* tetragonal BaCaLa$_{2}$Rh in No. 123: r2SCAN reflectance at 450 nm 48 %, reflectance at 550 nm 51 %, reflectance at 633 nm 53 %, reflectance at 650 nm 53 %
* tetragonal BaCa$_{4}$Zn$_{5}$ in No. 123: r2SCAN reflectance at 450 nm 57 %, reflectance at 550 nm 59 %, reflectance at 633 nm 55 %, reflectance at 650 nm 57 %
* orthorhombic CuGa$_{2}$Mg$_{3}$ in No. 72: r2SCAN reflectance at 450 nm 75 %, reflectance at 550 nm 73 %, reflectance at 633 nm 66 %, reflectance at 650 nm 66 %
* monoclinic CuGa$_{2}$Pt$_{8}$ in No. 12: r2SCAN reflectance at 450 nm 57 %, reflectance at 550 nm 64 %, reflectance at 633 nm 67 %, reflectance at 650 nm 67 %
* YRh2Al9 in I41/amd: r2SCAN reflectance at 450 nm 59 %, reflectance at 550 nm 62 %, reflectance at 633 nm 61 %, reflectance at 650 nm 61 %
* orthorhombic As$_{3}$Sb in No. 25: r2SCAN reflectance at 450 nm 64 %, reflectance at 550 nm 62 %, reflectance at 633 nm 60 %, reflectance at 650 nm 60 %
* hexagonal AlInSc in No. 187: r2SCAN reflectance at 450 nm 53 %, reflectance at 550 nm 50 %, reflectance at 633 nm 51 %, reflectance at 650 nm 52 %
* rhombohedral Au$_{12}$Cu$_{5}$Sr$_{2}$ in No. 166: r2SCAN reflectance at 450 nm 48 %, reflectance at 550 nm 59 %, reflectance at 633 nm 71 %, reflectance at 650 nm 74 %
* tetragonal InTi$_{2}$Zn in No. 123: r2SCAN reflectance at 450 nm 49 %, reflectance at 550 nm 50 %, reflectance at 633 nm 50 %, reflectance at 650 nm 51 %
* orthorhombic Mo$_{6}$NbTi in No. 38: r2SCAN reflectance at 450 nm 59 %, reflectance at 550 nm 60 %, reflectance at 633 nm 60 %, reflectance at 650 nm 61 %
* Ca2Au3Zn2 in C2/m: r2SCAN reflectance at 450 nm 65 %, reflectance at 550 nm 68 %, reflectance at 633 nm 71 %, reflectance at 650 nm 71 %
* Sc3PTe2 in C2/m: r2SCAN reflectance at 450 nm 30 %, reflectance at 550 nm 29 %, reflectance at 633 nm 31 %, reflectance at 650 nm 31 %
* PdRhTe3 in Cmc21: r2SCAN reflectance at 450 nm 50 %, reflectance at 550 nm 50 %, reflectance at 633 nm 48 %, reflectance at 650 nm 48 %
* tetragonal Al$_{2}$TiV in No. 123: r2SCAN reflectance at 450 nm 51 %, reflectance at 550 nm 53 %, reflectance at 633 nm 53 %, reflectance at 650 nm 53 %
* Mg6Rh5Ga in Immm: r2SCAN reflectance at 450 nm 54 %, reflectance at 550 nm 65 %, reflectance at 633 nm 67 %, reflectance at 650 nm 67 %
* hexagonal F$_{9}$RbZn$_{3}$ in No. 191: r2SCAN reflectance at 450 nm 28 %, reflectance at 550 nm 33 %, reflectance at 633 nm 26 %, reflectance at 650 nm 27 %